DFT results

According to PBEsol, monoclinic Mg2Si2P3Sb in C2, No. 5 has a bulk modulus of 65 GPa.